fluorinated monoclinic HfO2(001) surface with 7.6 bridging F atoms per nm², F atom (in C5HF6O2; bonded to C, and to Hf of the surface) of reacted hexafluoroacetylacetone (enol) (split into C5HF6O2 (on Hf) and H (on O)), adsorbate coverage of 0.95 per nm² by HSE06 ΔSCF on r²SCAN+rVV10 geometries (remark: its lab check passed, but had no case like this; one of several forms of this termination; the surface is metastable, as it has a lower form; other products may be lower) → EB(F 1s) (adsorbate-free surface E_vac = 0, calibrated to one experimental line) 694.13 eV